We ran ωB97M-V//ωB97X-D3(BJ) on the gas-phase silylation Mo((CH3)3CN)2(N(CH3)2)2 + SiH4 → Mo((CH3)3CN)2(N(CH3)2)(SiH3) + HN(CH3)2 (remark: not checked against measurements) and found that its enthalpy of the singlet transition state relative to the separated reactants at 298 K is 124.5 kJ mol⁻¹.
We ran ωB97M-V//ωB97X-D3(BJ) on the vapor-phase conversion of NbCl5 to Nb(CH3N(CH3)NH)Cl4 by protonolysis with (CH3)2NNH2 (byproduct HCl) (remark: this method missed its lab check on activation energies) and found that its enthalpy of the singlet transition state relative to the separated reactants at 298 K is -18.7 kJ mol⁻¹.
We ran PBE0-D3(BJ) on the gas-phase reaction Ti(C5Me5)Et3 → Ti(C5Me5)HEt2 + C2H4 (remark: not checked against measurements) and found that its ΔH^‡(298 K), single step is 145.2 kJ mol⁻¹ and its molar entropy of activation for one step at 298 K and 1 bar is -6 J/(mol K).
When the gas-phase reaction HfCp2Cl2 + cyclo[NHSiH2NHSiH2] → Hf(NHSiH2NHSiH2Cl)Cp2Cl (second reactant: a molecular model of a silazane ring of two Si; surface modeled: silicon nitride) is calculated with PW6B95-D3(BJ)//ωB97X-D3(BJ) (remark: not checked against measurements; a structure keeps a stray imaginary mode), the enthalpy of the singlet transition state relative to the separated reactants at 298 K is 3.0 kJ mol⁻¹.
We ran CCSD(T)//PBE0-D3(BJ) on the gas-phase reaction SiH3Br → SiH2 + HBr (remark: not checked against measurements; the saddle lies below the separated products) and found that its ΔH^‡(298 K), single step is 294.4 kJ mol⁻¹.
When the gas-phase reaction Sn(NiPr2)4 → SnH(NiPr2)3 + iPrN=CMe2 is calculated with PBE0-D3(BJ) (remark: not checked against measurements), the ΔH^‡(298 K), single step is 235.3 kJ mol⁻¹ and the molar entropy of activation for one step at 298 K and 1 bar is -2 J/(mol K).
When the gas-phase reaction InH2(NiPr2) → InH + HNiPr2 is calculated with ωB97M-V//PBE0-D3(BJ) (remark: not checked against measurements), the ΔH^‡(298 K), single step is 205.4 kJ mol⁻¹, the Gibbs activation energy of the one-step reaction at 298 K and 1 bar is 203 kJ mol⁻¹, the Gibbs activation energy of the one-step reaction at 500 K and 1 bar is 203 kJ mol⁻¹ and the Gibbs activation energy of the one-step reaction at 700 K and 1 bar is 204 kJ mol⁻¹.
We ran CCSD(T)//ωB97M-V on the gas-phase reaction GaI3 + NH3 → GaI2(NH2) + HI (remark: not checked against measurements; the saddle lies below the separated products; the barrier from the reactants' complex may be much higher) and found that its one-step activation enthalpy at 298 K relative to the separated reactants is 64.6 kJ mol⁻¹.